Relaxed structures from a DFT study of a neutral Bi atom on Si's site in clean Si(001)-2×1

They can include metastable forms and reference structures, such as a clean host or a free molecule. Learned potentials proposed many of the starting structures, and made any amorphous part.

A slab (BiH32Si223, net moment 1 μB), relaxed in r2SCAN+rVV10 with the first 64 atoms held:
256
Lattice="15.3748 0 0 0 15.3748 0 0 0 32.5" pbc="T T F"
H 1.133 1.922 6
H 2.711 1.922 6
H 4.977 1.922 6
H 6.554 1.922 6
H 8.82 1.922 6
H 10.398 1.922 6
H 12.664 1.922 6
H 14.242 1.922 6
H 1.133 5.766 6
H 2.711 5.766 6
H 4.977 5.766 6
H 6.554 5.766 6
H 8.82 5.766 6
H 10.398 5.766 6
H 12.664 5.766 6
H 14.242 5.766 6
H 1.133 9.609 6
H 2.711 9.609 6
H 4.977 9.609 6
H 6.554 9.609 6
H 8.82 9.609 6
H 10.398 9.609 6
H 12.664 9.609 6
H 14.242 9.609 6
H 1.133 13.453 6
H 2.711 13.453 6
H 4.977 13.453 6
H 6.554 13.453 6
H 8.82 13.453 6
H 10.398 13.453 6
H 12.664 13.453 6
H 14.242 13.453 6
Si 0 1.922 6.968
Si 3.844 1.922 6.968
Si 7.687 1.922 6.968
Si 11.531 1.922 6.968
Si 0 5.766 6.968
Si 3.844 5.766 6.968
Si 7.687 5.766 6.968
Si 11.531 5.766 6.968
Si 0 9.609 6.968
Si 3.844 9.609 6.968
Si 7.687 9.609 6.968
Si 11.531 9.609 6.968
Si 0 13.453 6.968
Si 3.844 13.453 6.968
Si 7.687 13.453 6.968
Si 11.531 13.453 6.968
Si 0 0 8.327
Si 3.844 0 8.327
Si 7.687 0 8.327
Si 11.531 0 8.327
Si 0 3.844 8.327
Si 3.844 3.844 8.327
Si 7.687 3.844 8.327
Si 11.531 3.844 8.327
Si 0 7.687 8.327
Si 3.844 7.687 8.327
Si 7.687 7.687 8.327
Si 11.531 7.687 8.327
Si 0 11.531 8.327
Si 3.844 11.531 8.327
Si 7.687 11.531 8.327
Si 11.531 11.531 8.327
Si 1.922 0 9.681
Si 5.766 0 9.687
Si 9.609 0 9.681
Si 13.453 0.001 9.687
Si 1.922 3.844 9.681
Si 5.765 3.844 9.688
Si 9.609 3.844 9.681
Si 13.453 3.844 9.688
Si 1.922 7.687 9.681
Si 5.765 7.687 9.688
Si 9.609 7.687 9.681
Si 13.453 7.687 9.688
Si 1.922 11.531 9.681
Si 5.765 11.531 9.688
Si 9.609 11.531 9.681
Si 13.453 11.53 9.687
Si 1.922 1.922 11.036
Si 5.765 1.922 11.049
Si 9.609 1.922 11.036
Si 1.922 5.766 11.037
Si 5.765 5.765 11.05
Si 9.609 5.765 11.037
Si 13.453 5.765 11.049
Si 1.922 9.609 11.037
Si 5.765 9.609 11.049
Si 9.609 9.609 11.037
Si 13.453 9.609 11.05
Si 1.922 13.453 11.036
Si 5.765 13.453 11.048
Si 9.609 13.453 11.036
Si 13.453 13.453 11.045
Si 13.454 1.922 11.05
Si 0.009 1.922 12.402
Si 3.836 1.922 12.402
Si 7.695 1.921 12.401
Si 11.523 1.922 12.402
Si 0.008 5.766 12.402
Si 3.835 5.765 12.403
Si 7.694 5.765 12.402
Si 11.523 5.765 12.401
Si 0.008 9.609 12.402
Si 3.836 9.611 12.403
Si 7.694 9.609 12.401
Si 11.523 9.61 12.402
Si 0.006 13.452 12.398
Si 3.837 13.453 12.401
Si 7.694 13.453 12.4
Si 11.526 13.453 12.397
Si 3.831 0 13.761
Si 7.696 -0.001 13.76
Si 0.015 3.844 13.761
Si 3.833 3.843 13.762
Si 7.701 3.843 13.76
Si 11.522 3.844 13.762
Si 0.009 7.687 13.762
Si 3.826 7.688 13.761
Si 7.695 7.687 13.761
Si 11.516 7.687 13.761
Si 0.012 11.533 13.759
Si 3.834 11.533 13.762
Si 7.7 11.531 13.76
Si 11.524 11.534 13.758
Si 0.011 15.372 13.758
Si 11.521 15.373 13.757
Si 13.453 0 15.093
Si 1.925 3.843 15.148
Si 5.769 3.84 15.095
Si 9.612 3.842 15.144
Si 13.457 3.843 15.096
Si 1.917 7.688 15.148
Si 5.76 7.689 15.094
Si 9.604 7.688 15.144
Si 13.449 7.687 15.096
Si 1.922 11.537 15.142
Si 5.768 11.534 15.097
Si 9.613 11.537 15.138
Si 13.456 11.532 15.095
Si 1.919 15.37 15.142
Si 5.763 15.372 15.097
Si 9.609 15.369 15.138
Si 5.767 1.92 16.446
Si 13.46 1.921 16.444
Si 5.76 5.764 16.439
Si 13.453 5.766 16.444
Si 5.759 9.611 16.444
Si 13.45 9.609 16.445
Si 13.458 13.455 16.442
Si 1.917 1.915 16.51
Si 9.62 1.914 16.505
Si 1.919 5.766 16.519
Si 9.607 5.765 16.515
Si 1.911 9.617 16.509
Si 9.612 9.617 16.504
Si 1.928 13.454 16.52
Si 5.766 13.453 16.451
Si 9.607 13.453 16.516
Si 3.874 1.906 17.831
Si 7.664 1.904 17.827
Si 11.575 1.916 17.834
Si 15.341 1.92 17.845
Si 3.882 5.767 17.841
Si 7.641 5.765 17.834
Si 11.566 5.764 17.836
Si 15.335 5.764 17.843
Si 3.866 9.625 17.831
Si 7.655 9.626 17.823
Si 11.563 9.612 17.838
Si 15.333 9.614 17.841
Si 7.651 13.454 17.848
Si 11.57 13.456 17.83
Si 15.342 13.457 17.837
Si 3.885 13.451 17.852
Si 7.655 -0.001 19.215
Si 3.851 3.83 19.182
Si 7.647 3.83 19.175
Si 11.579 3.839 19.189
Si 15.313 3.843 19.205
Si 3.875 7.702 19.184
Si 7.664 7.702 19.172
Si 11.594 7.686 19.194
Si 15.335 7.688 19.197
Si 3.881 11.53 19.216
Si 7.611 11.531 19.209
Si 11.568 11.54 19.189
Si 15.312 11.539 19.197
Si 3.916 15.373 19.213
Si 11.61 15.371 19.196
Si 15.345 15.372 19.204
Si 9.609 3.832 20.446
Si 9.594 11.537 20.44
Si 1.901 3.837 20.476
Si 1.924 7.691 20.469
Si 9.624 7.688 20.45
Si 1.901 11.532 20.46
Si 1.945 15.371 20.46
Si 9.643 15.372 20.451
Si 5.747 3.679 20.578
Si 5.776 7.859 20.58
Si 13.434 3.833 20.665
Si 13.466 7.69 20.658
Si 5.744 11.538 20.695
Si 13.431 11.552 20.651
Si 5.79 15.359 20.689
Si 13.478 15.365 20.666
Si 1.914 1.913 21.794
Si 9.616 1.919 21.787
Si 1.869 5.768 21.793
Si 9.611 5.756 21.773
Si 1.908 9.612 21.79
Si 9.557 9.615 21.768
Si 1.918 13.451 21.791
Si 9.605 13.452 21.79
Si 13.479 9.626 22.03
Si 5.758 1.886 22.114
Si 13.458 1.908 22.063
Si 13.478 5.766 22.052
Si 5.769 9.645 22.133
Si 5.754 13.451 22.091
Si 13.455 13.453 22.082
Bi 5.776 5.767 22.231
Si 3.705 1.832 23.342
Si 11.44 1.795 23.314
Si 0.093 2.002 23.315
Si 7.812 2.031 23.333
Si 0.08 5.66 23.34
Si 11.472 5.757 23.301
Si 3.702 9.511 23.332
Si 11.452 9.641 23.254
Si 0.096 9.733 23.311
Si 0.107 13.349 23.322
Si 7.785 13.343 23.328
Si 3.726 13.564 23.328
Si 11.424 13.571 23.329
Si 7.833 9.609 23.356
Si 3.456 5.903 23.523
Si 8.101 5.742 23.551
Si 2.841 11.546 24.044
Si 10.525 3.778 24.098
Si 0.906 7.707 24.084
Si 10.459 7.714 24.089
Si 10.464 11.587 24.064
Si 0.981 15.367 24.06
Si 8.675 15.365 24.06
Si 2.757 3.798 24.158
Si 3.202 0.002 24.783
Si 10.897 0.002 24.773
Si 0.522 3.811 24.791
Si 8.292 7.742 24.807
Si 0.624 11.536 24.775
Si 8.261 11.5 24.754
Si 8.344 3.792 24.875
Si 3.098 7.786 24.892

A slab (BiH32Si223, net moment 1 μB), relaxed in r2SCAN+rVV10 with the first 64 atoms held:
256
Lattice="15.3748 0 0 0 15.3748 0 0 0 32.5" pbc="T T F"
H 1.133 1.922 6
H 2.711 1.922 6
H 4.977 1.922 6
H 6.554 1.922 6
H 8.82 1.922 6
H 10.398 1.922 6
H 12.664 1.922 6
H 14.242 1.922 6
H 1.133 5.766 6
H 2.711 5.766 6
H 4.977 5.766 6
H 6.554 5.766 6
H 8.82 5.766 6
H 10.398 5.766 6
H 12.664 5.766 6
H 14.242 5.766 6
H 1.133 9.609 6
H 2.711 9.609 6
H 4.977 9.609 6
H 6.554 9.609 6
H 8.82 9.609 6
H 10.398 9.609 6
H 12.664 9.609 6
H 14.242 9.609 6
H 1.133 13.453 6
H 2.711 13.453 6
H 4.977 13.453 6
H 6.554 13.453 6
H 8.82 13.453 6
H 10.398 13.453 6
H 12.664 13.453 6
H 14.242 13.453 6
Si 0 1.922 6.968
Si 3.844 1.922 6.968
Si 7.687 1.922 6.968
Si 11.531 1.922 6.968
Si 0 5.766 6.968
Si 3.844 5.766 6.968
Si 7.687 5.766 6.968
Si 11.531 5.766 6.968
Si 0 9.609 6.968
Si 3.844 9.609 6.968
Si 7.687 9.609 6.968
Si 11.531 9.609 6.968
Si 0 13.453 6.968
Si 3.844 13.453 6.968
Si 7.687 13.453 6.968
Si 11.531 13.453 6.968
Si 0 0 8.327
Si 3.844 0 8.327
Si 7.687 0 8.327
Si 11.531 0 8.327
Si 0 3.844 8.327
Si 3.844 3.844 8.327
Si 7.687 3.844 8.327
Si 11.531 3.844 8.327
Si 0 7.687 8.327
Si 3.844 7.687 8.327
Si 7.687 7.687 8.327
Si 11.531 7.687 8.327
Si 0 11.531 8.327
Si 3.844 11.531 8.327
Si 7.687 11.531 8.327
Si 11.531 11.531 8.327
Si 1.922 0 9.681
Si 5.766 0 9.687
Si 9.609 0 9.681
Si 13.453 0 9.684
Si 1.922 3.843 9.681
Si 5.765 3.843 9.688
Si 9.609 3.843 9.681
Si 13.453 3.843 9.688
Si 1.922 7.687 9.681
Si 5.766 7.687 9.688
Si 9.609 7.687 9.681
Si 13.453 7.687 9.687
Si 1.922 11.532 9.681
Si 5.765 11.532 9.688
Si 9.609 11.532 9.681
Si 13.453 11.532 9.688
Si 1.922 1.921 11.037
Si 5.766 1.921 11.05
Si 9.609 1.921 11.037
Si 13.453 1.918 11.046
Si 1.921 5.765 11.036
Si 5.766 5.765 11.05
Si 9.61 5.765 11.036
Si 13.453 5.766 11.049
Si 1.921 9.61 11.036
Si 5.766 9.609 11.05
Si 9.61 9.61 11.036
Si 13.453 9.609 11.049
Si 1.922 13.454 11.037
Si 5.766 13.454 11.05
Si 9.609 13.454 11.037
Si 13.453 13.457 11.046
Si 0.005 1.917 12.399
Si 3.836 1.92 12.403
Si 7.695 1.919 12.403
Si 11.526 1.917 12.399
Si 0.007 5.765 12.402
Si 3.835 5.764 12.401
Si 7.696 5.764 12.401
Si 11.524 5.765 12.402
Si 0.007 9.61 12.402
Si 3.835 9.611 12.401
Si 7.696 9.61 12.401
Si 11.524 9.611 12.402
Si 0.005 13.458 12.399
Si 3.836 13.455 12.403
Si 7.695 13.455 12.403
Si 11.526 13.458 12.399
Si 0.009 0 13.766
Si 3.828 0 13.766
Si 7.696 0 13.767
Si 11.516 0 13.765
Si 0.009 3.838 13.755
Si 3.834 3.842 13.761
Si 7.704 3.841 13.76
Si 11.53 3.838 13.755
Si 0.006 7.687 13.761
Si 3.825 7.688 13.758
Si 7.699 7.687 13.759
Si 11.519 7.688 13.76
Si 0.009 11.536 13.755
Si 3.834 11.533 13.761
Si 7.704 11.533 13.76
Si 11.53 11.537 13.755
Si 5.761 0 15.101
Si 13.449 0 15.1
Si 1.917 3.831 15.135
Si 5.77 3.838 15.095
Si 9.622 3.83 15.134
Si 13.457 3.841 15.098
Si 1.916 7.688 15.145
Si 5.761 7.687 15.088
Si 9.608 7.687 15.144
Si 13.449 7.687 15.1
Si 1.917 11.544 15.135
Si 5.77 11.537 15.095
Si 9.622 11.545 15.134
Si 13.457 11.533 15.098
Si 1.919 0 15.153
Si 9.605 0 15.153
Si 5.765 5.766 16.435
Si 13.453 5.764 16.448
Si 5.765 9.608 16.435
Si 13.453 9.61 16.448
Si 13.454 13.453 16.45
Si 1.921 1.922 16.524
Si 5.765 1.922 16.453
Si 9.61 1.922 16.524
Si 13.454 1.922 16.45
Si 9.631 5.75 16.497
Si 1.901 5.751 16.498
Si 1.901 9.624 16.498
Si 9.631 9.625 16.496
Si 1.921 13.453 16.524
Si 5.765 13.453 16.452
Si 9.61 13.453 16.524
Si 3.882 1.92 17.85
Si 7.648 1.919 17.849
Si 11.569 1.922 17.846
Si 15.337 1.922 17.847
Si 3.864 5.723 17.808
Si 7.668 5.724 17.805
Si 11.572 5.763 17.849
Si 15.334 5.763 17.848
Si 11.572 9.611 17.849
Si 15.334 9.613 17.848
Si 3.864 9.651 17.808
Si 7.668 9.651 17.805
Si 3.883 13.455 17.85
Si 7.648 13.456 17.849
Si 11.57 13.453 17.846
Si 15.337 13.453 17.847
Si 3.728 7.687 19.066
Si 7.85 7.687 19.057
Si 3.919 0 19.216
Si 7.654 0 19.216
Si 11.607 0 19.204
Si 15.344 0 19.205
Si 3.868 3.837 19.22
Si 7.615 3.838 19.217
Si 11.569 3.842 19.208
Si 15.297 3.843 19.21
Si 11.628 7.687 19.21
Si 15.319 7.688 19.206
Si 3.868 11.538 19.22
Si 7.616 11.537 19.217
Si 11.569 11.532 19.208
Si 15.297 11.532 19.21
Si 1.946 0.001 20.458
Si 9.638 0 20.456
Si 1.89 3.839 20.463
Si 9.589 3.838 20.454
Si 1.896 7.688 20.48
Si 9.681 7.687 20.484
Si 1.89 11.537 20.463
Si 9.589 11.538 20.454
Si 5.792 0 20.691
Si 13.481 0 20.669
Si 5.736 3.794 20.688
Si 13.427 3.843 20.683
Bi 5.801 7.687 20.733
Si 13.481 7.687 20.688
Si 13.427 11.532 20.683
Si 5.736 11.581 20.688
Si 1.919 1.918 21.792
Si 9.61 1.92 21.788
Si 9.6 5.748 21.799
Si 1.927 5.755 21.799
Si 1.928 9.621 21.797
Si 9.601 9.627 21.797
Si 1.919 13.458 21.793
Si 9.61 13.455 21.79
Si 5.763 1.898 22.109
Si 13.454 1.915 22.074
Si 13.458 5.764 22.086
Si 13.459 9.61 22.085
Si 5.763 13.476 22.109
Si 13.454 13.46 22.074
Si 5.753 5.535 22.288
Si 5.753 9.839 22.288
Si 3.72 1.818 23.34
Si 11.431 1.81 23.316
Si 0.1 2.017 23.32
Si 7.807 2.025 23.337
Si 0.111 5.662 23.332
Si 11.425 5.856 23.323
Si 11.424 9.52 23.322
Si 0.113 9.712 23.331
Si 7.807 13.347 23.337
Si 0.1 13.357 23.321
Si 3.719 13.56 23.34
Si 11.432 13.565 23.317
Si 7.84 5.615 23.4
Si 3.684 5.84 23.396
Si 3.685 9.538 23.397
Si 7.842 9.759 23.399
Si 0.984 -0.001 24.063
Si 2.807 3.814 24.113
Si 10.564 3.826 24.074
Si 0.981 7.687 24.082
Si 8.656 7.687 24.094
Si 10.566 11.55 24.075
Si 2.806 11.565 24.112
Si 8.69 15.373 24.057
Si 10.885 7.688 24.745
Si 3.201 0.002 24.789
Si 10.909 0.001 24.772
Si 0.581 3.829 24.786
Si 8.36 3.8 24.839
Si 3.2 7.689 24.827
Si 0.58 11.544 24.785
Si 8.361 11.571 24.84

A slab (BiH32Si223, net moment 1 μB), relaxed in r2SCAN+rVV10 with the first 64 atoms held:
256
Lattice="15.3748 0 0 0 15.3748 0 0 0 32.5" pbc="T T F"
H 1.133 1.922 6
H 2.711 1.922 6
H 4.977 1.922 6
H 6.554 1.922 6
H 8.82 1.922 6
H 10.398 1.922 6
H 12.664 1.922 6
H 14.242 1.922 6
H 1.133 5.766 6
H 2.711 5.766 6
H 4.977 5.766 6
H 6.554 5.766 6
H 8.82 5.766 6
H 10.398 5.766 6
H 12.664 5.766 6
H 14.242 5.766 6
H 1.133 9.609 6
H 2.711 9.609 6
H 4.977 9.609 6
H 6.554 9.609 6
H 8.82 9.609 6
H 10.398 9.609 6
H 12.664 9.609 6
H 14.242 9.609 6
H 1.133 13.453 6
H 2.711 13.453 6
H 4.977 13.453 6
H 6.554 13.453 6
H 8.82 13.453 6
H 10.398 13.453 6
H 12.664 13.453 6
H 14.242 13.453 6
Si 0 1.922 6.968
Si 3.844 1.922 6.968
Si 7.687 1.922 6.968
Si 11.531 1.922 6.968
Si 0 5.766 6.968
Si 3.844 5.766 6.968
Si 7.687 5.766 6.968
Si 11.531 5.766 6.968
Si 0 9.609 6.968
Si 3.844 9.609 6.968
Si 7.687 9.609 6.968
Si 11.531 9.609 6.968
Si 0 13.453 6.968
Si 3.844 13.453 6.968
Si 7.687 13.453 6.968
Si 11.531 13.453 6.968
Si 0 0 8.327
Si 3.844 0 8.327
Si 7.687 0 8.327
Si 11.531 0 8.327
Si 0 3.844 8.327
Si 3.844 3.844 8.327
Si 7.687 3.844 8.327
Si 11.531 3.844 8.327
Si 0 7.687 8.327
Si 3.844 7.687 8.327
Si 7.687 7.687 8.327
Si 11.531 7.687 8.327
Si 0 11.531 8.327
Si 3.844 11.531 8.327
Si 7.687 11.531 8.327
Si 11.531 11.531 8.327
Si 1.921 3.843 9.681
Si 5.765 3.842 9.689
Si 9.609 3.842 9.681
Si 13.454 3.843 9.688
Si 1.921 7.688 9.681
Si 5.766 7.689 9.689
Si 9.61 7.689 9.681
Si 13.454 7.688 9.688
Si 1.92 11.536 9.678
Si 5.766 11.533 9.689
Si 9.608 11.533 9.681
Si 13.455 11.535 9.686
Si 1.92 15.37 9.679
Si 5.766 15.373 9.689
Si 9.609 15.373 9.682
Si 13.455 15.371 9.686
Si 1.915 1.916 11.03
Si 9.61 1.92 11.037
Si 13.46 1.916 11.044
Si 1.919 5.766 11.036
Si 5.762 5.766 11.049
Si 9.612 5.766 11.035
Si 13.456 5.766 11.05
Si 1.915 9.615 11.03
Si 9.61 9.611 11.037
Si 13.46 9.615 11.044
Si 1.922 13.453 11.04
Si 9.609 13.453 11.041
Si 5.765 1.92 11.051
Si 5.765 9.611 11.051
Si 5.765 13.453 11.054
Si 13.454 13.453 11.054
Si 0.008 1.918 12.406
Si 3.826 1.907 12.391
Si 7.695 1.917 12.405
Si 11.532 1.908 12.391
Si 0.009 5.766 12.408
Si 3.832 5.766 12.401
Si 7.695 5.766 12.397
Si 11.526 5.765 12.401
Si 0.009 9.612 12.406
Si 3.826 9.624 12.391
Si 7.696 9.613 12.405
Si 11.532 9.624 12.391
Si 0.009 13.453 12.407
Si 3.836 13.453 12.408
Si 7.695 13.453 12.408
Si 11.523 13.453 12.407
Si 3.812 3.828 13.741
Si 11.545 3.828 13.742
Si 3.805 7.704 13.741
Si 11.538 7.703 13.741
Si 3.825 -0.002 13.769
Si 7.696 -0.001 13.771
Si 11.518 -0.001 13.768
Si 0.017 3.841 13.765
Si 7.704 3.846 13.757
Si 0.01 7.69 13.765
Si 7.697 7.684 13.758
Si 0.016 11.532 13.768
Si 3.832 11.533 13.77
Si 7.703 11.531 13.77
Si 11.525 11.533 13.769
Si 0.01 15.373 13.769
Si 5.749 3.803 15.061
Si 9.635 3.805 15.117
Si 13.462 3.839 15.104
Si 5.739 7.728 15.062
Si 9.628 7.727 15.116
Si 13.453 7.693 15.103
Si 5.77 11.534 15.104
Si 13.459 11.534 15.105
Si 5.76 15.371 15.104
Si 13.45 15.372 15.104
Si 1.922 3.839 15.157
Si 1.915 7.692 15.157
Si 1.925 11.533 15.158
Si 9.614 11.535 15.156
Si 1.917 15.372 15.158
Si 9.606 15.371 15.155
Si 5.556 5.765 16.307
Si 9.813 5.767 16.388
Si 13.479 5.766 16.448
Si 1.918 1.918 16.529
Si 5.754 1.916 16.462
Si 9.618 1.915 16.535
Si 13.457 1.918 16.454
Si 1.898 5.765 16.526
Si 1.918 9.612 16.53
Si 5.755 9.616 16.463
Si 9.619 9.617 16.536
Si 13.457 9.612 16.454
Si 1.921 13.452 16.533
Si 5.764 13.452 16.46
Si 9.611 13.453 16.534
Si 13.454 13.453 16.458
Si 7.647 1.866 17.847
Si 7.649 9.666 17.848
Si 3.875 1.913 17.859
Si 11.577 1.913 17.856
Si 15.336 1.918 17.856
Si 3.831 5.765 17.872
Bi 7.643 5.769 17.876
Si 11.627 5.766 17.873
Si 15.336 5.765 17.863
Si 3.875 9.618 17.859
Si 11.577 9.619 17.856
Si 15.336 9.611 17.856
Si 3.881 13.452 17.857
Si 7.649 13.453 17.856
Si 11.571 13.453 17.857
Si 15.336 13.453 17.857
Si 15.34 -0.001 19.219
Si 3.876 3.831 19.221
Si 11.572 3.831 19.216
Si 15.296 3.838 19.217
Si 3.922 7.699 19.219
Si 11.615 7.702 19.218
Si 15.342 7.691 19.218
Si 3.875 11.536 19.225
Si 11.565 11.535 19.222
Si 15.294 11.531 19.217
Si 7.61 11.558 19.235
Si 7.653 15.349 19.234
Si 3.921 15.37 19.222
Si 11.608 15.371 19.221
Si 7.614 3.624 19.387
Si 7.664 7.91 19.391
Si 1.947 -0.001 20.463
Si 9.639 0 20.471
Si 1.893 3.84 20.465
Si 9.627 3.823 20.518
Si 1.949 7.69 20.464
Si 9.682 7.717 20.526
Si 1.891 11.532 20.463
Si 9.589 11.537 20.474
Si 13.48 -0.001 20.693
Si 13.427 3.839 20.696
Si 13.484 7.69 20.697
Si 5.731 11.535 20.705
Si 13.424 11.531 20.693
Si 5.787 15.37 20.704
Si 5.694 3.815 20.753
Si 5.752 7.714 20.751
Si 1.924 1.917 21.798
Si 9.631 1.899 21.837
Si 1.923 5.766 21.79
Si 9.604 5.768 21.815
Si 1.923 9.612 21.798
Si 9.629 9.643 21.846
Si 1.916 13.453 21.796
Si 9.609 13.458 21.802
Si 5.751 1.893 22.142
Si 13.449 1.917 22.1
Si 5.77 5.765 22.12
Si 13.45 5.764 22.092
Si 5.749 9.636 22.142
Si 13.452 9.613 22.099
Si 5.761 13.453 22.111
Si 13.445 13.452 22.093
Si 0.109 2.026 23.329
Si 0.109 5.661 23.324
Si 7.803 5.665 23.35
Si 3.724 5.867 23.338
Si 11.423 5.86 23.336
Si 0.109 9.716 23.333
Si 0.1 13.348 23.328
Si 7.801 13.349 23.339
Si 3.72 13.556 23.342
Si 11.417 13.553 23.332
Si 3.715 1.798 23.363
Si 11.437 1.8 23.368
Si 7.803 2.017 23.351
Si 3.714 9.514 23.36
Si 11.443 9.513 23.375
Si 7.798 9.723 23.358
Si 2.848 3.838 24.076
Si 10.558 3.831 24.076
Si 0.981 7.688 24.069
Si 8.672 7.695 24.077
Si 2.83 11.538 24.086
Si 10.552 11.531 24.085
Si 0.975 15.371 24.072
Si 8.682 15.367 24.082
Si 0.625 3.845 24.779
Si 8.336 3.84 24.788
Si 3.199 7.682 24.795
Si 10.896 7.677 24.788
Si 0.607 11.536 24.788
Si 8.327 11.541 24.804
Si 3.188 15.359 24.808
Si 10.903 15.353 24.808
